Calculated properties

RbBeNbO4 [Pna2_1, no. 33] by r2SCAN → average volume per atom 16.2 A^3/atom
CsAgI2 [Cmc2_1, no. 36] by r2SCAN → average volume per atom 42.2 A^3/atom
Zn3In2O4 [R3m, no. 160] by r2SCAN → average volume per atom 14.4 A^3/atom
Au3SeF [R3m] by r²SCAN+rVV10 → average volume per atom 20.6 A^3/atom
Hf5Ti2B2 [P-6m2, no. 187] by r2SCAN → average volume per atom 17.1 A^3/atom
YSnVS5 [Pm, no. 6] by r²SCAN+rVV10 → average volume per atom 20.8 A^3/atom
PdPt9 [P-6m2] by r2SCAN → average volume per atom 15.3 A^3/atom
Sc2Ge2Te5 [Pm, no. 6] by r²SCAN+rVV10 → average volume per atom 28.7 A^3/atom
CrMoF7 [P2_1, no. 4] by r²SCAN+U → average volume per atom 13.7 A^3/atom
Fe3CoAl4 [Cmmm, no. 65] by r2SCAN → average volume per atom 12.2 A^3/atom
MgSe3 [P-1, no. 2], no spin by r²SCAN+rVV10 → average volume per atom 23.7 A^3/atom
CaSn2As2 [R-3m, no. 166] by r2SCAN → average volume per atom 26.4 A^3/atom